Computed values

| Crystal | Symmetry | Case | Method | Remark | Result | measured |
|---|---|---|---|---|---|---|
| Na2CdSnS4 | No. 121 | (001) face, film thickness 9.9 Å | HSE06@PBE | - | theoretical smallest direct gap 1.282 eV | - |
| Sn2GeSi | No. 156 | P_Si (next to 1 Ge and 3 Sn), 1 out of 8 | GGA-PBEsol | - | density of states within about 0.4 eV of the Fermi energy 0.184 states/eV per atom | - |
| Ru2FePb | No. 225 | (110) face, film thickness 11.0 Å | GGA-PBEsol | - | density of states within about 0.2 eV of the Fermi energy 1.009 states/eV per atom; spin polarization P close to the Fermi level 28.23 %; maximum local spin moment 3.202 μB | - |
| Sb4SeTe5 | No. 8 | (010) face, film thickness 4.2 Å | r²SCAN | doubtful: it includes the strain energy of another functional's geometry | E_surf 0.13 J m⁻² | - |
| GaAlNAs | No. 156 | (11-20) face, film thickness 7.2 Å | GGA-PBE | - | mean NN distance 2.014 Å; vertical distance between the film's topmost and bottommost nuclei 6.683 Å; closest atom–atom distance 1.815 Å | - |
| In5As2Sb3 | I-4m2 | - | GGA-PBE | without LO-TO splitting | top zone-centre optical mode 195 cm⁻¹ | - |
| hcp Zr | - | - | PW91 | - | density of states within about 0.2 eV of the Fermi energy 1.038 states/eV per atom; avg. Fermi velocity vF 2.854 10⁵ m/s | - |
| moganite (SiO2) | No. 15 | (001) face, film thickness 10.3 Å | r²SCAN | - | EA 4.40 eV | SiO2 (phase not stated): electron affinity = 0.9 eV |
| TiTaCN | No. 160 | - | GGA-PBE | - | density of states within about 0.4 eV of the Fermi energy 0.339 states/eV per atom | - |
| TaSiC2 | No. 156 | - | GGA-PBEsol | - | density of states within about 0.4 eV of the Fermi energy 0.228 states/eV per atom | - |
| Ge3Sn3P2N6 | No. 174 | - | PET-MAD-S 1.6 (machine-learned potential) | - | volume 17.3 Å³ per atom | - |
| Ge | - | - | r²SCAN | - | density of states within about 0.4 eV of the Fermi energy 0.016 states/eV per atom | - |